Calculated properties

| Formula | System | Functional | Remark | Result |
|---|---|---|---|---|
| amorphous In-Ga-Zn oxide (In:Ga:Zn = 4:1:1) | In atom (bonded to 5 O; 3.96 Å from the defect) at interstitial H (charge +1; as a hydroxyl; nearest metals In at 2.7 Å, In at 2.7 Å, In at 2.8 Å, In at 3.0 Å and In at 3.1 Å) | DFT (r2SCAN) | such values missed their lab check, which had only other elements; a learned potential made the glass; the structure isn't a minimum in HSE06; includes a lasting rearrangement of the glass | quadrupole coupling C_Q of ¹¹⁵In 208 MHz; field-gradient asymmetry η 0.52 |
| one magnesium atom incorporated in delta-phase Ni2Si at the nickel lattice site 0.7 Å below the (100) surface terminated by nickel | axes b < a < c, Mg relaxes off the site | RPBE on rescaled rev-vdW-DF2 geometries | the same calculation in rev-vdW-DF2 missed its lab check on pure metals; the clean slab may be magnetic | substitution energy (Mg taken from solid Mg, Ni returned to ferromagnetic solid Ni) 0.33 eV |
| magnesium- and titanium-codoped wurtzite GaN, with 8.33% and 8.33% of cation sites occupied, respectively | stress-free, one quasi-random Ga40Mg4Ti4N48 cell | hybrid DFT (HSE06) | not checked against measurements | longitudinal sound speed along c at open circuit 7.89 km/s |
| non-crystalline In2O3 | In atom (bonded to 5 O and 1 H; to 5 O without the defect; 2.34 Å from the defect) at an O vacancy holding one H (charge +1; as H on metal; the missing O was bonded to 3 In; nearest metals In at 2.3 Å, In at 2.7 Å, In at 2.8 Å, In at 2.8 Å and In at 3.6 Å) | LAK on r2SCAN geometries | such values missed their lab check, which had only other elements; a learned potential made the glass | quadrupole coupling C_Q of ¹¹⁵In 215 MHz |